Calculated properties

amorphous Ga-Zn oxide (Ga:Zn = 1:5), Zn atom (bonded to 4 O at 1.94 to 2.01 Å), defect-free, quenched sample 3 by r2SCAN meta-GGA (remark: such values missed their lab check; a learned potential made the glass) -> nuclear quadrupole coupling constant C_Q of ⁶⁷Zn -9.3 MHz, electric-field-gradient (EFG) asymmetry η 0.47